Calculated properties

formula  space group  system  functional  result
WMoGeSi3  Cm  +1% biaxial strain in the (001) plane  PBE  V/N 14.4 Å3/atom
Ho₃Mn₄Sn₄  Immm, #71  -  PBE  formation energy from the elements -0.18 eV/atom
ordered Hg₀.₅Zn₀.₅Se  R3m, #160  biaxially strained by +1% in the (0001) plane  PBEsol  out-of-plane strain ε⊥ for the (0001) orientation -0.795 %
CoFe₂Pt  Amm2, #38  -  PBE  V/N 12.8 Å3/atom